Formula, Symmetry, Case, Functional, Surface energy [J/m2]
LiThCu4(021) slab, Cmmm, -, DFT-r2SCAN, 1.26
Ta4PtZn2, P6/mmm, (11-22) surface, DFT-r2SCAN, 2.47
Ni6RuZn(001) slab, P4/mmm, -, DFT-r2SCAN, 2.19
CdZnIn4Se4S4, P-4, (201) surface, r2SCAN+rVV10, 0.65
NaLa2SbO6(101) slab, P21/c, -, DFT-r2SCAN, 1.10
Ru2B(0001) slab, P63/mmc, -, DFT-r2SCAN, 2.63
CaTiN2, Pmmn, (101) surface, DFT-r2SCAN, 1.28
orthorhombic perovskite ScCrO3(021) slab, -, -, DFT-r2SCAN, 1.90